trigonal NaTlTeCl$_6$ [P$\bar{3}$1c]; r²SCAN+rVV10; energy separation between the two highest valence bands: 0.39 eV
triclinic OsSi$_4$As$_4$ [P1]; r²SCAN; energy separation between the two highest valence bands: 0.22 eV
rhombohedral Ca$_3$Cd(CO$_3$)$_4$ [R32]; r²SCAN; energy separation between the two highest valence bands: 0.00 eV
triclinic NaHg$_2$InBr$_4$ [P1]; r²SCAN+rVV10; energy separation between the two highest valence bands: 0.83 eV
orthorhombic Rb$_2$BePo$_2$ [Ibam]; r²SCAN+rVV10; energy separation between the two highest valence bands: 0.05 eV
t-CPPD (Ca$_2$P$_2$O$_7$·2H$_2$O); r²SCAN; energy separation between the two highest valence bands: 0.00 eV
BeIn2Po4 [I-4]; r²SCAN+rVV10; energy separation between the two highest valence bands: 0.00 eV
trigonal K$_2$Cd$_2$Ge$_2$O$_7$ [P$\bar{3}$1m]; r²SCAN; energy separation between the two highest valence bands: 0.12 eV
orthorhombic SrBi$_2$Nb$_2$O$_9$ [Cmc2$_1$]; r²SCAN; energy separation between the two highest valence bands: 0.00 eV
C15H17NO5S2 [P21]; r²SCAN+rVV10; energy separation between the two highest valence bands: 0.00 eV
monoclinic CaTe$_2$O$_5$ [P2$_1$/c]; r²SCAN; energy separation between the two highest valence bands: 0.00 eV
monoclinic CsNa$_4$Br$_5$ [C2/m]; r²SCAN+rVV10; energy separation between the two highest valence bands: 0.00 eV
trigonal KTlSnF$_6$ [P$\bar{3}$1c]; r²SCAN; energy separation between the two highest valence bands: 0.14 eV
Dy3TmS6 [R-3]; r²SCAN+rVV10; energy separation between the two highest valence bands: 0.00 eV
tetragonal Li$_5$Pt$_2$H$_9$ [I4/mcm]; r²SCAN; energy separation between the two highest valence bands: 0.50 eV
C11H10N2O [Cc]; r²SCAN+rVV10; energy separation between the two highest valence bands: 0.00 eV